Computed values

With r²SCAN+SOC, we obtain for a (1 1 0)-oriented surface of tetragonal CuPt₃ (P4/mmm, no. 123) (t_film = 7.7 Å) a density of states within about 0.2 eV of the Fermi level of 1.146 states/eV per atom.
With DFT (r2SCAN), we obtain for a film with its surfaces parallel to the (112̄0) planes of AlCV₂ (roughly 7 angstroms thick, using the ordered phase's crystallographic axes) a density of states within about 0.2 eV of the Fermi level of 0.626 states/eV per atom.